Relaxed structures from a DFT study of these cases:
- C on O's site with added H near the interface of amorphous SiO2 on amorphous InGaZnO4 (model 2)
- C on O's site near the interface of amorphous SiO2 on amorphous InGaZnO4 (model 2)

They can include metastable forms and reference structures, such as a clean host or a free molecule. Learned potentials proposed many of the starting structures, and made any amorphous part.

A periodic cell (CGa20In20O149Si35Zn20, net moment 2 μB), relaxed in r2SCAN:
245
Lattice="11 0 0 0 11 0 0 0 26.7144" pbc="T T T"
O 7.033 1.457 0.125
In 8.43 5.833 0.066
In 0.01 9.039 0.076
Zn 9.085 1.181 0.233
O 3.535 9.051 0.161
O 7.345 3.965 0.417
Zn 10.805 3.547 0.568
O 6.716 6.928 0.744
O 6.816 9.513 0.913
Zn 5.934 0.222 1.018
O 9.768 10.556 1.015
Ga 2.564 10.514 1.117
Zn 2.667 7.553 1.245
O 9.729 7.811 1.286
Zn 2.393 2.529 1.727
O 3.962 6.231 1.698
O 4.253 0.039 1.81
O 9.668 2.451 1.774
O 1.446 9.172 1.814
O 1.087 4.074 2.008
O 9.069 5.337 2.09
O 1.654 0.84 2.179
In 8.49 9.231 2.28
Zn 10.685 6.58 2.384
Zn 10.584 0.724 2.452
In 7.948 3.451 2.485
In 5.724 6.66 2.598
O 1.477 6.826 2.938
O 3.552 3.299 2.994
In 2.83 5.228 3.186
C 6.554 2.049 3.28
O 7.472 7.648 3.458
Ga 4.538 10.238 3.477
Ga 1.611 8.577 3.645
O 8.883 10.826 3.555
In 0.049 3.584 3.743
O 6.749 5.105 3.672
O 3.513 8.73 3.713
O 6.327 10.133 3.804
Ga 8.482 5.973 3.853
Zn 4.753 2.332 4.105
O 0.133 1.621 4.247
Zn 1.885 0.809 4.301
O 9.172 4.095 4.41
O 4.407 6.234 4.427
O 10.046 6.769 4.429
O 3.817 0.571 4.537
Ga 7.284 0.606 4.526
O 0.88 9.994 4.619
Zn 10.045 0.094 5.148
O 1.519 4.628 5.066
Zn 6.862 8.628 5.141
Ga 5.711 5.124 5.325
Ga 3.687 7.685 5.466
O 4.538 3.623 5.633
O 1.765 7.766 5.551
O 8.591 1.341 5.671
O 4.993 8.98 5.99
Ga 2.722 3.614 6.146
In 0.222 6.316 6.113
O 6.614 6.722 6.143
O 8.271 9.568 6.109
O 6.153 0.917 6.29
O 2.315 1.797 6.279
In 9.018 3.254 6.399
O 7.019 4.211 6.409
In 4.282 0.016 6.546
Ga 1.049 9.467 6.467
O 10.945 10.965 6.925
O 3.942 6.646 7.044
O 9.524 5.31 7.127
Zn 7.855 0.395 7.341
Zn 6.128 2.68 7.275
Ga 7.705 5.783 7.331
O 2.642 9.868 7.285
Ga 0.852 1.475 7.419
O 10.855 3.013 7.425
O 10.834 8.311 7.448
Zn 5.526 7.72 7.517
Ga 9.016 8.828 7.582
O 2.76 4.096 7.912
O 8.024 2.278 8.137
O 1.034 6.088 8.181
Ga 2.934 5.933 8.376
O 8.167 7.395 8.364
O 4.378 0.603 8.603
Zn 10.97 4.499 8.671
O 8.352 10.113 8.802
Zn 3.308 2.481 8.864
O 5.373 3.048 9.008
O 1.629 1.416 9.092
O 7.16 5.232 9.075
O 5.38 8.73 9.069
Ga 0.63 7.805 9.225
In 3.495 9.698 9.194
O 2.541 7.728 9.559
Ga 8.576 2.697 9.819
O 4.134 5.736 9.821
Ga 8.683 6.167 9.819
Ga 5.622 4.629 9.924
O 0.481 9.564 10.038
Zn 9.814 10.564 10.031
O 9.931 1.499 10.183
O 9.467 4.38 10.155
O 10.299 7.06 10.24
In 7.006 8.941 10.305
In 5.244 1.328 10.435
Ga 0.666 1.986 10.525
O 3.655 2.623 10.846
O 1.019 3.804 10.84
O 7.327 2.151 11.103
Ga 3.673 7.072 11.136
O 3.471 10.585 11.075
O 7.855 7.118 11.183
O 6.077 10.617 11.32
O 8.711 9.732 11.531
Ga 2.719 3.906 11.66
In 1.544 10.108 11.747
O 5.879 4.73 11.756
Zn 10.56 4.672 11.912
O 5.277 7.855 11.874
O 0.891 1.095 12.105
O 2.958 5.677 12.243
In 9.64 7.941 12.248
O 2.684 8.259 12.285
In 7.623 0.399 12.438
Zn 6.908 3.384 12.674
In 6.669 6.406 12.772
In 4.378 9.636 12.77
O 10.757 6.296 12.856
Zn 1.446 7.033 13.172
O 0.283 9.061 13.304
O 2.592 3.403 13.433
O 6.175 1.827 13.487
O 8.071 4.735 13.521
O 10.335 3.466 13.61
O 8.986 0.74 13.843
O 8.147 7.578 13.832
O 2.429 10.484 13.805
In 0.942 2.099 13.894
O 5.593 10.466 14.2
In 3.458 5.069 14.262
O 5.272 6.208 14.415
Si 1.123 9.848 14.487
Si 9.166 4.104 14.57
Si 5.606 0.984 14.761
O 0.16 0.066 15.006
O 2.158 6.492 15.078
Si 9.516 10.994 15.141
O 4.151 1.531 15.235
O 8.94 9.512 15.326
O 8.286 3.039 15.427
Si 8.156 8.114 15.356
O 4.016 8.228 15.603
O 1.632 2.466 15.741
O 9.843 5.027 15.744
Si 5.291 7.23 15.708
O 6.592 8.142 15.808
O 1.421 8.904 15.757
Si 2.511 7.757 16.046
O 6.594 1.151 16.051
Si 3.159 2.409 16.14
O 3.871 3.983 16.158
O 9.187 0.801 16.493
Si 7.979 1.868 16.492
O 8.878 7.257 16.502
O 5.086 6.22 16.959
Si 9.389 5.846 17.072
Si 4.642 4.743 17.43
O 2.549 7.502 17.626
O 3.176 1.949 17.676
O 5.905 3.885 17.865
O 8.21 5.087 17.879
O 7.975 2.437 18.002
O 10.543 6.16 18.163
O 0.755 0.785 18.414
Si 7.395 3.847 18.509
O 3.627 4.84 18.655
Si 2.027 1.772 18.793
Si 2.567 7.922 19.188
O 1.41 3.191 19.261
O 9.868 9.78 19.267
O 2.986 9.46 19.434
Si 10.861 0.054 19.57
Si 10.85 6.55 19.715
O 1.115 7.546 19.764
O 2.897 1.081 19.978
O 3.632 7.052 20.017
O 7.382 3.895 20.117
Si 3.801 5.462 20.151
O 9.938 1.142 20.363
O 9.683 7.427 20.442
O 0.142 5.155 20.508
Si 2.564 10.598 20.522
Si 9.295 8.994 20.616
O 0.967 10.505 20.633
Si 1.273 3.995 20.66
O 5.274 5.272 20.71
O 2.671 4.737 21.04
O 7.704 9.063 20.981
Si 6.506 4.474 21.356
Si 9.411 0.597 21.807
O 0.998 2.867 21.784
O 9.833 9.983 21.846
O 7.788 0.555 21.906
O 3.204 10.447 21.968
O 5.867 3.268 22.217
O 7.364 5.492 22.238
Si 7.254 10.03 22.238
O 5.665 9.886 22.337
O 10.067 1.515 22.959
Si 4.401 10.616 23.017
Si 0.487 2.274 23.188
O 4.851 1.127 23.339
O 9.65 5.025 23.385
O 8.832 7.438 23.358
Si 8.283 5.909 23.501
Si 5.314 2.644 23.581
O 7.859 9.76 23.728
O 1.431 1.237 24.025
O 3.979 3.393 24.173
O 0.492 3.501 24.222
O 0.982 6.025 24.262
Si 8.885 8.688 24.391
O 3.894 9.945 24.387
Si 10.808 4.925 24.482
O 6.488 2.8 24.698
O 3.247 7.37 24.805
O 7.576 5.668 24.901
O 10.323 9.189 24.853
Si 2.086 6.393 25.388
Si 4.016 8.685 25.383
O 5.601 8.364 25.457
Si 1.259 1.278 25.652
Si 3.51 3.547 25.712
O 8.173 8.196 25.796
O 2.785 4.977 25.913
O 10.269 4.949 26.034
O 10.835 1.846 26.174
O 2.435 2.376 26.254
Si 6.43 2.919 26.318
O 1.573 10.822 26.268
O 4.827 3.208 26.643
O 1.321 7.162 26.587
Si 6.75 8.28 26.559

A periodic cell (CGa20In20O149Si35Zn20, net moment 2 μB), relaxed in r2SCAN:
245
Lattice="11 0 0 0 11 0 0 0 26.7144" pbc="T T T"
O 1.321 6.982 0.02
In 8.33 5.737 0.065
In 0.016 9.01 0.053
Zn 8.943 1.032 0.208
O 6.946 1.359 0.152
O 3.506 9.033 0.168
Zn 10.574 3.377 0.518
O 7.229 3.895 0.52
O 6.692 6.904 0.724
O 6.849 9.472 0.928
O 9.751 10.475 0.979
Ga 2.519 10.514 1.122
Zn 5.91 0.137 1.152
O 9.818 7.697 1.227
Zn 2.738 7.577 1.317
Zn 2.149 2.642 1.63
O 9.461 2.3 1.713
Zn 0.013 6.209 1.699
O 4.184 0.002 1.841
O 3.994 6.204 1.754
O 1.43 9.148 1.812
O 0.785 4.18 1.87
O 1.557 0.872 2.086
O 9.065 5.31 2.054
In 8.598 9.132 2.245
Zn 10.523 0.721 2.441
In 7.973 3.466 2.617
In 5.78 6.673 2.609
O 1.434 6.77 2.947
O 3.077 3.305 3.133
C 6.395 2.049 3.298
In 2.909 5.344 3.362
O 7.503 7.685 3.436
Ga 4.508 10.252 3.537
O 8.973 10.764 3.528
O 6.834 5.12 3.666
Ga 1.52 8.522 3.652
O 3.46 8.744 3.708
O 6.337 10.249 3.728
In 0.201 3.664 3.828
Ga 8.641 6.052 3.791
Zn 4.611 2.449 3.907
Zn 1.869 0.805 4.172
O 0.162 1.675 4.23
Ga 7.437 0.674 4.359
O 9.263 4.119 4.396
O 4.502 6.342 4.446
O 3.756 0.626 4.505
O 9.967 6.926 4.646
O 0.864 10.006 4.598
Zn 6.903 8.699 5.108
Zn 10.098 0.099 5.161
O 1.536 4.721 5.164
Ga 5.78 5.163 5.324
O 4.508 3.747 5.49
O 1.769 7.796 5.548
Ga 3.703 7.794 5.476
O 8.637 1.363 5.623
O 5.039 9.082 5.917
O 8.289 9.618 6.113
Ga 2.775 3.67 6.185
In 0.207 6.37 6.184
O 6.647 6.759 6.152
O 6.155 1.011 6.275
O 2.432 1.849 6.383
In 9.065 3.268 6.4
O 7.051 4.231 6.406
In 4.255 0.184 6.532
Ga 1.088 9.496 6.46
O 0.009 0.005 6.924
O 3.945 6.764 7.048
O 9.541 5.29 7.202
Zn 7.827 0.397 7.273
Zn 6.196 2.703 7.308
Ga 7.736 5.811 7.336
O 2.699 9.893 7.25
Ga 0.914 1.504 7.439
O 10.92 3.043 7.409
Zn 5.571 7.801 7.473
O 10.867 8.361 7.472
Ga 9.041 8.86 7.578
O 2.844 4.173 7.937
O 8.079 2.286 8.123
O 1.055 6.122 8.214
Ga 2.968 6.015 8.385
O 8.207 7.424 8.367
O 4.4 0.645 8.618
Zn 10.989 4.519 8.688
O 8.368 10.149 8.787
Zn 3.332 2.529 8.878
O 5.411 3.083 9.018
O 5.421 8.772 9.047
O 1.661 1.448 9.123
O 7.184 5.262 9.078
Ga 0.649 7.842 9.246
In 3.538 9.732 9.173
O 2.564 7.774 9.565
Ga 8.596 2.717 9.816
O 4.178 5.8 9.821
Ga 8.709 6.189 9.824
Ga 5.644 4.67 9.929
O 0.494 9.597 10.049
Zn 9.827 10.591 10.019
O 9.948 1.523 10.195
O 9.483 4.398 10.173
O 10.322 7.084 10.259
In 7.037 8.968 10.294
In 5.267 1.357 10.444
Ga 0.679 2.008 10.544
O 3.69 2.666 10.857
O 1.032 3.827 10.853
O 7.348 2.173 11.103
Ga 3.696 7.102 11.146
O 3.49 10.603 11.069
O 7.873 7.141 11.186
O 6.097 10.639 11.319
O 8.731 9.754 11.527
Ga 2.729 3.928 11.672
In 1.567 10.13 11.75
O 5.898 4.758 11.763
Zn 10.568 4.692 11.925
O 5.299 7.883 11.877
O 0.908 1.114 12.12
O 2.977 5.699 12.244
In 9.655 7.962 12.255
O 2.702 8.279 12.294
In 7.647 0.419 12.431
Zn 6.918 3.404 12.675
In 6.684 6.433 12.777
In 4.4 9.661 12.762
O 10.768 6.313 12.873
Zn 1.459 7.054 13.173
O 0.3 9.078 13.308
O 2.597 3.427 13.444
O 6.192 1.841 13.487
O 8.076 4.749 13.54
O 10.338 3.474 13.616
O 8.16 7.596 13.842
O 2.445 10.502 13.811
O 8.989 0.729 13.862
In 0.95 2.116 13.905
O 5.602 10.479 14.204
In 3.473 5.093 14.264
O 5.283 6.234 14.423
Si 1.14 9.865 14.492
Si 9.171 4.108 14.581
Si 5.618 0.997 14.758
O 0.174 0.08 15.014
O 2.169 6.509 15.081
O 4.163 1.552 15.229
Si 9.532 10.989 15.156
O 8.297 3.038 15.437
Si 8.166 8.118 15.371
O 8.979 9.5 15.358
O 4.024 8.246 15.632
Si 5.3 7.25 15.721
O 1.641 2.481 15.751
O 9.852 5.022 15.76
O 6.6 8.165 15.817
O 1.434 8.921 15.765
O 6.601 1.154 16.053
Si 3.172 2.424 16.138
Si 2.517 7.769 16.056
O 3.882 3.998 16.158
O 9.196 0.797 16.506
Si 7.988 1.864 16.496
O 8.855 7.237 16.52
O 5.096 6.234 16.97
Si 9.398 5.838 17.087
Si 4.655 4.753 17.43
O 2.539 7.497 17.635
O 3.186 1.956 17.673
O 5.925 3.897 17.854
O 8.248 5.068 17.93
O 7.977 2.422 18.01
O 10.567 6.173 18.157
O 0.761 0.776 18.403
Si 7.401 3.83 18.521
O 3.64 4.824 18.658
Si 2.031 1.767 18.781
Si 2.578 7.906 19.199
O 1.401 3.177 19.26
O 9.879 9.765 19.251
O 2.988 9.446 19.446
Si 10.863 0.047 19.556
Si 10.857 6.539 19.716
O 1.136 7.517 19.796
O 2.902 1.075 19.965
O 3.657 7.036 20.014
O 7.351 3.841 20.13
Si 3.793 5.443 20.156
O 9.924 1.129 20.34
O 9.689 7.418 20.436
O 0.113 5.134 20.503
Si 2.566 10.597 20.517
Si 9.296 8.983 20.596
O 0.968 10.51 20.63
Si 1.252 3.983 20.656
O 5.243 5.213 20.756
O 2.64 4.739 21.034
O 7.704 9.039 20.962
Si 6.485 4.415 21.375
Si 9.385 0.585 21.779
O 0.98 2.862 21.79
O 9.825 9.977 21.826
O 7.761 0.526 21.881
O 3.215 10.459 21.96
O 7.354 5.442 22.233
Si 7.25 9.995 22.225
O 5.874 3.211 22.263
O 5.663 9.82 22.344
O 10.021 1.514 22.932
Si 4.404 10.559 23.024
Si 0.449 2.249 23.177
O 8.793 7.397 23.348
O 4.895 1.047 23.398
O 9.637 4.999 23.393
Si 8.258 5.867 23.499
Si 5.318 2.579 23.622
O 7.877 9.741 23.71
O 1.374 1.185 24.002
O 3.95 3.295 24.189
O 0.456 3.455 24.243
O 0.957 5.977 24.349
Si 8.88 8.647 24.377
O 3.843 9.856 24.357
Si 10.774 4.879 24.507
O 6.458 2.776 24.768
O 10.337 9.109 24.825
O 7.534 5.612 24.89
O 3.205 7.304 24.896
Si 3.99 8.641 25.4
Si 2.079 6.291 25.473
O 5.581 8.351 25.469
Si 1.176 1.197 25.626
Si 3.464 3.437 25.72
O 8.158 8.173 25.779
O 2.789 4.881 25.948
O 10.198 4.891 26.047
O 10.73 1.722 26.13
O 2.332 2.315 26.242
O 1.534 10.748 26.239
Si 6.357 2.831 26.392
Si 6.748 8.268 26.554
O 4.742 3.076 26.689

A periodic cell (CGa20In20O149Si35Zn20, charge +1, net moment 3 μB), relaxed in r2SCAN:
245
Lattice="11 0 0 0 11 0 0 0 26.7144" pbc="T T T"
In 8.419 5.784 0.058
In 0 9.032 0.07
Zn 9.035 1.144 0.219
O 6.989 1.44 0.17
O 3.539 9.042 0.164
O 7.269 3.941 0.52
Zn 10.767 3.511 0.59
O 6.713 6.878 0.727
Zn 5.893 0.126 0.935
O 6.82 9.457 0.91
O 9.75 10.55 1.03
Ga 2.565 10.501 1.111
Zn 2.662 7.548 1.233
O 9.73 7.811 1.298
Zn 2.39 2.533 1.695
O 3.944 6.204 1.669
O 4.256 0.026 1.813
O 9.567 2.398 1.771
O 1.44 9.171 1.818
O 1.057 4.053 2.009
O 9.092 5.318 2.083
O 1.678 0.837 2.177
In 8.496 9.22 2.286
Zn 10.617 0.721 2.421
Zn 10.708 6.577 2.358
In 7.955 3.459 2.545
In 5.715 6.602 2.553
O 1.49 6.829 2.939
O 3.557 3.298 2.97
In 2.828 5.226 3.173
C 6.57 1.867 3.394
O 7.454 7.591 3.435
Ga 4.577 10.226 3.47
O 6.751 5.021 3.621
Ga 1.635 8.588 3.638
O 8.988 10.742 3.628
O 3.542 8.723 3.697
In 0.075 3.639 3.79
Ga 8.493 5.965 3.827
O 6.378 10.119 3.769
Zn 4.708 2.347 4.119
O 0.184 1.66 4.19
Zn 1.948 0.842 4.288
O 9.15 4.056 4.396
O 4.43 6.217 4.399
O 10.057 6.736 4.415
O 3.895 0.576 4.545
O 0.97 10.035 4.626
Ga 7.485 0.291 4.771
Zn 10.214 0.187 5.138
O 1.542 4.656 5.066
Zn 6.812 8.507 5.109
Ga 5.716 5.106 5.315
Ga 3.696 7.671 5.447
O 1.777 7.774 5.541
O 4.543 3.618 5.638
O 8.709 1.317 5.773
O 5.005 8.962 5.962
In 0.207 6.356 6.138
O 6.603 6.697 6.11
O 8.127 9.606 6.052
O 2.314 1.822 6.238
Ga 2.72 3.638 6.162
O 6.226 0.913 6.298
In 9.047 3.277 6.433
O 7.032 4.207 6.383
Ga 1.095 9.479 6.469
In 4.357 10.99 6.562
O 0.002 10.976 6.939
O 3.955 6.636 7.02
O 9.523 5.323 7.095
Zn 6.131 2.708 7.279
Ga 7.716 5.794 7.307
O 2.691 9.871 7.28
Ga 0.887 1.498 7.429
O 10.897 3.045 7.44
O 10.809 8.34 7.392
Zn 7.913 0.518 7.486
Zn 5.524 7.714 7.524
Ga 8.982 8.885 7.513
O 2.75 4.128 7.921
O 8.025 2.373 8.175
O 1.032 6.123 8.181
O 8.162 7.43 8.295
Ga 2.937 5.98 8.378
O 4.411 0.632 8.594
Zn 0.071 4.484 8.751
O 8.381 10.14 8.777
Zn 3.333 2.518 8.87
O 5.374 3.083 9.002
O 7.164 5.273 9.049
O 5.393 8.776 9.038
O 1.671 1.432 9.091
Ga 0.624 7.845 9.211
In 3.501 9.733 9.208
O 2.543 7.752 9.538
O 4.154 5.78 9.805
Ga 8.686 6.209 9.79
Ga 8.595 2.744 9.866
Ga 5.636 4.665 9.916
O 0.501 9.603 10.012
Zn 9.817 10.578 10.049
O 9.951 1.523 10.142
O 9.472 4.424 10.164
O 10.282 7.118 10.211
In 6.979 8.953 10.33
In 5.25 1.363 10.452
Ga 0.685 1.992 10.516
O 3.66 2.656 10.847
O 1.017 3.833 10.784
O 7.336 2.168 11.117
Ga 3.68 7.093 11.136
O 3.47 10.618 11.08
O 7.849 7.136 11.164
O 6.071 10.644 11.311
O 8.698 9.752 11.52
Ga 2.708 3.935 11.652
O 5.896 4.753 11.741
In 1.542 10.126 11.747
Zn 10.549 4.682 11.921
O 5.287 7.891 11.857
O 0.889 1.116 12.1
O 2.968 5.697 12.234
In 9.633 7.961 12.245
O 2.687 8.278 12.271
In 7.594 0.403 12.47
Zn 6.906 3.408 12.686
O 10.767 6.322 12.823
In 6.67 6.424 12.772
In 4.363 9.655 12.785
Zn 1.451 7.056 13.177
O 0.284 9.078 13.293
O 2.549 3.432 13.416
O 6.153 1.857 13.485
O 8.068 4.759 13.523
O 10.324 3.485 13.598
O 8.991 0.75 13.835
O 8.147 7.596 13.819
O 2.428 10.494 13.802
In 0.922 2.111 13.9
O 5.614 10.493 14.18
In 3.442 5.074 14.27
O 5.257 6.222 14.398
Si 1.119 9.862 14.487
Si 9.159 4.119 14.573
Si 5.597 1.008 14.762
O 0.157 0.081 14.998
Si 9.512 0.004 15.139
O 2.15 6.51 15.073
O 4.133 1.534 15.23
O 8.938 9.52 15.315
O 8.282 3.045 15.416
Si 8.152 8.123 15.351
O 4.009 8.243 15.594
O 1.624 2.483 15.737
O 9.842 5.034 15.744
Si 5.281 7.239 15.699
O 6.586 8.147 15.791
O 1.414 8.916 15.753
O 6.586 1.173 16.048
Si 2.506 7.772 16.05
Si 3.148 2.413 16.145
O 3.864 3.985 16.155
O 9.178 0.81 16.488
Si 7.975 1.882 16.491
O 8.871 7.262 16.493
O 5.069 6.227 16.945
Si 9.387 5.855 17.074
Si 4.636 4.749 17.428
O 2.545 7.519 17.628
O 3.162 1.946 17.676
O 5.906 3.897 17.854
O 8.21 5.098 17.886
O 7.976 2.45 17.999
O 10.543 6.172 18.16
O 0.744 0.78 18.419
Si 7.391 3.857 18.51
O 3.624 4.835 18.655
Si 2.015 1.768 18.797
Si 2.567 7.92 19.198
O 1.396 3.184 19.264
O 9.863 9.774 19.271
O 2.981 9.457 19.459
Si 10.851 0.051 19.577
Si 10.845 6.546 19.717
O 1.118 7.532 19.775
O 2.889 1.08 19.981
O 3.639 7.045 20.013
O 7.366 3.891 20.119
Si 3.788 5.454 20.155
O 9.92 1.133 20.371
O 9.678 7.421 20.445
O 0.118 5.145 20.507
Si 2.554 10.602 20.535
Si 9.286 8.985 20.615
O 0.957 10.51 20.646
Si 1.254 3.991 20.661
O 5.249 5.243 20.737
O 2.648 4.739 21.038
O 7.694 9.048 20.979
Si 6.496 4.458 21.364
Si 9.396 0.584 21.813
O 0.984 2.865 21.793
O 7.774 0.537 21.927
O 9.819 9.97 21.854
O 3.191 10.471 21.987
O 5.889 3.251 22.25
O 7.355 5.484 22.24
Si 7.24 10.009 22.237
O 5.649 9.874 22.335
O 10.05 1.505 22.966
Si 4.398 10.611 23.025
Si 0.472 2.258 23.188
O 4.867 1.111 23.382
O 9.63 4.968 23.398
O 8.851 7.392 23.377
Si 8.275 5.871 23.506
Si 5.319 2.634 23.607
O 7.835 9.712 23.729
O 1.403 1.211 24.033
O 3.972 3.381 24.184
O 0.491 3.471 24.246
O 0.947 6.009 24.277
Si 8.882 8.659 24.385
O 3.892 9.929 24.395
Si 10.792 4.889 24.491
O 6.471 2.802 24.752
O 3.222 7.355 24.815
O 7.561 5.618 24.906
O 10.306 9.193 24.858
Si 2.058 6.379 25.392
Si 4.008 8.664 25.379
O 5.592 8.329 25.458
Si 1.23 1.26 25.656
Si 3.479 3.535 25.712
O 8.177 8.149 25.794
O 2.754 4.962 25.918
O 10.251 4.909 26.047
O 10.81 1.819 26.21
O 2.403 2.361 26.258
O 1.551 10.805 26.279
Si 6.379 2.901 26.367
Si 6.752 8.232 26.544
O 1.3 7.152 26.596
O 4.776 3.19 26.673

A periodic cell (CGa20In20O149Si35Zn20, charge +4), relaxed in r2SCAN:
245
Lattice="11 0 0 0 11 0 0 0 26.7144" pbc="T T T"
In 0.108 9.349 0.092
O 3.721 9.221 0.161
Zn 0.053 4.129 0.647
O 6.717 6.762 0.69
Zn 5.768 10.974 0.736
O 9.829 0.205 0.805
O 6.88 9.458 0.808
O 6.604 1.69 0.857
Ga 2.762 10.71 1.133
Zn 2.679 7.765 1.169
Zn 2.625 2.818 1.593
O 3.757 6.298 1.704
O 9.889 8.584 1.72
O 9.877 2.848 1.802
O 9.167 5.533 1.779
O 1.522 9.49 1.762
O 4.378 0.054 1.96
Zn 0.052 1.211 2.008
In 8.514 10.024 2.007
O 1.334 4.218 2.145
O 1.982 1.151 2.213
Zn 10.516 6.881 2.25
In 5.619 6.245 2.399
In 7.968 2.496 2.546
O 4.106 3.663 2.612
O 6.267 3.998 2.655
O 1.328 7.124 2.796
C 5.242 3.277 3.03
In 2.603 5.545 3.297
O 8.233 0.574 3.367
Ga 8.536 5.585 3.584
Ga 1.518 8.803 3.568
Ga 4.594 10.171 3.568
In 10.886 3.849 3.7
O 7.154 6.735 3.689
O 3.405 8.777 3.746
O 6.362 9.836 3.909
O 0.178 1.827 4.033
O 8.708 3.766 4.161
O 10.249 5.994 4.182
Zn 1.949 0.984 4.297
O 4.342 6.214 4.408
O 3.828 0.522 4.6
Zn 5.047 2.135 4.65
O 0.754 10.142 4.633
Zn 10.257 0.488 5.043
Zn 6.735 8.198 5.032
Ga 7.379 0.026 5.105
O 1.481 4.685 5.058
Ga 3.55 7.731 5.433
O 1.64 7.81 5.508
O 4.231 3.644 5.671
O 8.676 1.218 5.864
Ga 5.144 5.262 5.893
O 8.122 9.394 5.866
O 6.01 1.067 6.019
In 0.136 6.313 6.144
O 4.83 8.95 6.068
O 2.172 1.786 6.226
Ga 2.478 3.616 6.244
O 6.356 6.732 6.336
In 8.889 3.312 6.361
O 6.738 4.212 6.401
Ga 0.913 9.491 6.473
In 4.191 10.953 6.619
O 9.305 5.342 6.76
O 3.851 6.425 6.939
O 10.827 0.054 6.972
Ga 7.582 5.76 7.336
O 10.685 8.302 7.325
O 2.48 9.894 7.326
Zn 6.225 2.553 7.424
O 10.811 3.068 7.37
Ga 0.824 1.513 7.486
Ga 8.844 8.807 7.498
Zn 5.359 7.776 7.633
Zn 8.954 0.683 7.8
O 2.551 4.076 8.03
O 8.073 2.4 8.173
O 0.893 6.062 8.155
O 8.103 7.348 8.321
Ga 2.832 5.956 8.437
O 4.35 0.576 8.596
O 8.453 10.1 8.731
Zn 3.314 2.487 8.923
Zn 0.216 4.327 8.871
O 5.332 3.011 9.039
O 1.637 1.405 9.105
O 7.171 5.147 9.079
Ga 0.543 7.798 9.209
O 5.221 8.722 9.183
In 3.317 9.717 9.263
O 2.455 7.652 9.446
O 4.171 5.768 9.774
Ga 8.656 6.139 9.833
Ga 8.563 2.727 9.932
O 9.913 1.405 9.957
Ga 5.619 4.596 9.964
O 0.515 9.569 9.99
O 9.482 4.365 10.189
O 10.205 7.122 10.223
Zn 9.751 10.392 10.195
In 5.2 1.279 10.514
In 6.803 8.789 10.518
Ga 0.618 1.866 10.551
O 0.971 3.718 10.786
O 3.628 2.587 10.879
O 7.32 2.079 11.135
O 3.398 10.581 11.13
Ga 3.706 6.988 11.189
O 7.79 7.001 11.219
O 5.997 10.572 11.36
O 8.591 9.626 11.575
Ga 2.655 3.835 11.705
O 5.87 4.659 11.772
In 1.48 10.038 11.806
O 5.28 7.816 11.945
Zn 10.507 4.563 11.993
O 0.759 1.013 12.137
O 2.658 8.184 12.219
O 2.972 5.591 12.251
In 9.578 7.848 12.32
In 7.484 0.281 12.588
Zn 6.906 3.318 12.722
O 10.765 6.232 12.799
In 6.653 6.286 12.872
In 4.286 9.581 12.87
Zn 1.444 6.954 13.193
O 0.256 8.969 13.313
O 2.457 3.341 13.448
O 6.108 1.802 13.516
O 10.3 3.397 13.642
O 8.061 4.661 13.555
O 8.971 0.662 13.842
O 2.388 10.371 13.834
O 8.118 7.481 13.868
In 0.863 2.003 13.977
O 5.631 10.441 14.176
In 3.388 4.946 14.344
O 5.204 6.104 14.435
Si 1.073 9.748 14.533
Si 9.151 4.048 14.635
Si 5.576 0.949 14.809
O 0.121 10.985 15.007
O 2.1 6.415 15.071
O 4.1 1.438 15.25
Si 9.471 10.912 15.159
O 8.894 9.427 15.306
Si 8.097 8.037 15.396
O 8.296 2.97 15.482
O 3.949 8.156 15.563
Si 5.221 7.152 15.72
O 1.611 2.377 15.794
O 9.844 5.007 15.758
O 6.519 8.072 15.782
O 1.355 8.802 15.791
O 6.574 1.11 16.077
Si 2.462 7.665 16.072
Si 3.133 2.3 16.21
O 3.832 3.882 16.217
O 9.155 0.706 16.51
Si 7.97 1.796 16.547
O 8.785 7.182 16.549
O 4.986 6.161 16.974
Si 9.42 5.817 17.115
Si 4.682 4.646 17.45
O 2.542 7.392 17.638
O 3.187 1.792 17.722
O 6.037 3.857 17.685
O 8.347 4.99 17.987
O 8.001 2.339 18.061
O 10.594 6.239 18.144
O 0.747 0.714 18.483
Si 7.435 3.776 18.512
O 3.816 4.617 18.781
Si 2.046 1.663 18.858
Si 2.655 7.788 19.211
O 1.465 3.117 19.257
O 9.816 9.777 19.375
O 3.059 9.332 19.452
Si 10.887 6.514 19.727
Si 10.884 10.985 19.655
O 1.237 7.385 19.851
O 3.794 6.923 19.952
O 2.887 0.952 20.055
O 7.266 3.825 20.104
Si 3.844 5.343 20.238
O 0.053 5.054 20.441
O 10.071 1.089 20.548
O 9.766 7.406 20.509
Si 2.585 10.439 20.545
Si 1.24 3.963 20.613
O 0.993 10.308 20.636
Si 9.346 8.954 20.732
O 2.571 4.778 21.036
O 5.159 5.034 21.076
O 7.768 9.028 21.14
Si 6.597 4.439 21.435
O 1.001 2.85 21.766
Si 9.566 0.529 21.986
O 7.511 5.624 22.028
O 9.916 9.901 22.002
O 3.197 10.235 22.016
O 7.946 0.536 22.134
O 5.737 10.008 22.364
Si 7.329 10.029 22.36
O 6.394 3.271 22.551
O 4.622 1.3 22.945
Si 4.416 10.7 22.936
O 10.271 1.421 23.158
Si 0.617 2.338 23.216
O 9.698 5.028 23.329
Si 8.342 5.934 23.366
O 8.999 7.428 23.432
Si 5.396 2.551 23.564
O 7.821 9.659 23.887
O 1.708 1.48 24.095
O 4.255 3.595 24.122
O 0.578 3.618 24.201
O 1.054 6.183 24.166
Si 10.905 5.056 24.368
Si 8.95 8.661 24.469
O 4.152 10.21 24.471
O 7.476 5.604 24.68
O 3.234 7.686 24.703
O 6.219 2.033 24.914
O 10.322 9.321 24.959
Si 2.133 6.645 25.273
Si 4.15 8.857 25.342
O 5.677 8.306 25.451
Si 3.857 3.943 25.632
Si 1.674 1.633 25.699
O 2.957 5.272 25.784
O 10.37 5.173 25.931
O 8.314 8 25.884
O 1.832 0.148 26.318
O 2.934 2.656 26.282
Si 6.502 2.777 26.32
O 0.388 2.316 26.44
O 8.02 3.37 26.461
O 5.252 3.845 26.534
In 8.341 5.558 26.511
O 1.354 7.384 26.508
Si 6.834 8.133 26.533
Zn 9.462 1.943 26.603
